First-principles data

Crystal & Symmetry & Theory & Remark & Energy of formation [eV per atom] \\
\hline
Al1 B2 N3 & C2/m & LDA & doubtful: it includes the strain energy of another functional's geometry & -1.14 \\
Mn1 Ni2 Si1 & Fm$\bar{3}$m & PBE & - & -0.35 \\
Al3 Nb1 Ni3 Ti1 & R3m & PW91 & doubtful: it includes the strain energy of another functional's geometry & -0.44 \\
Y4Sc3InN8 & P2/m & PET-MAD-S 1.6 (machine-learned potential) & - & -1.79 \\